HfZrPtSe3STe2 [Cm] | BEEF-vdW | V/N 27.5 Å³ per atom